| crystal | symmetry | functional | result |
|---|---|---|---|
| LaPdGe₂ | Cmcm, #63 | DFT-r2SCAN | shear elastic modulus 43 GPa; Young modulus 112 GPa |
| MgZrAu₄ | C2/m, #12 | DFT-r2SCAN | volume per atom 18.2 Å³ per atom |
| TiSn₅O₁₂ | Cmmm, #65 | DFT-r2SCAN | ε_∞ (r2SCAN) 4.46 |
| GaZr₆N₄ | P6₃/mmc, #194 | DFT-r2SCAN | heat of formation -1.51 eV atom⁻¹ |